DFT results

With phonons alone in r2SCAN, at 300 K, we obtain for C14 YMg2 [P63/mmc] a mean free path of conduction electrons at room temperature with the r2SCAN meta-GGA of 4.4 nm.
Calculations on Ni2Zn3 [P4/m, no. 83] with phonons alone in r2SCAN, at 300 K yield a mean free path of conduction electrons at room temperature with the r2SCAN meta-GGA of 15.1 nm.
Calculations on ZrMoP [P-62m, no. 189] with phonons alone in r2SCAN, at 300 K yield a mean free path of conduction electrons at room temperature with the r2SCAN meta-GGA of 6.0 nm.
With phonons alone in r2SCAN, at 300 K, we obtain for BaTlSn4 [P6/mmm, no. 191] a mean free path of conduction electrons at room temperature with the r2SCAN meta-GGA of 4.7 nm.
Calculations on CaTaN2 [R-3m, no. 166] with phonons alone in r2SCAN, at 300 K yield a mean free path of conduction electrons at room temperature with the r2SCAN meta-GGA of 1.9 nm.
With phonons alone in r2SCAN, at 300 K, we obtain for ThRhGa [P-62m, no. 189] a mean free path of conduction electrons at room temperature with the r2SCAN meta-GGA of 3.9 nm.
With phonons alone in r2SCAN, at 300 K, we obtain for HfNbMo4 [P4/mmm] a mean free path of conduction electrons at room temperature with the r2SCAN meta-GGA of 15.2 nm.
With phonons alone in r2SCAN, at 300 K, we obtain for LiRuAs [P4/nmm] a mean free path of conduction electrons at room temperature with the r2SCAN meta-GGA of 10.7 nm.